{"formula": "InAu3Sb2", "sg": "No. 63", "xc": "DFT-r2SCAN", "lattice parameter a [Å]": 13.18, "unit-cell parameter b [Å]": 7.598, "cell length c [Å]": 5.587, "ρ [g/cm^3]": 11.27, "average nearest-neighbor distance [Å]": 2.830, "shortest In–neighbor distance in the first coordination shell [Å]": 2.880}
{"formula": "Sn2N3O10", "sg": "No. 8", "xc": "DFT-r2SCAN", "V/N [Å³ per atom]": 13.7}